At the HSE level, Mn on Ga's site next to a vacancy of Ga in wurtzite GaN in P63mc (charge +2, spin 5/2, about Cs symmetry, nucleus: Ga with 4 N at 1.93 to 1.95 Å, 5.17 Å from the atom with the most spin) (remark: a state with opposed spins is lower; the ground state is unsure) shows a quadrupole coupling eQVzz/h of ⁶⁹Ga of 11.1 MHz, a field-gradient asymmetry η of 0.27, a net spin on the atom (in its Voronoi cell) of -0.004 electrons, a net s spin on the atom (in its PAW sphere) of -0.006 electrons, a net p spin on the atom (in its PAW sphere) of -0.011 electrons and a net d spin on the atom (in its PAW sphere) of 0.009 electrons.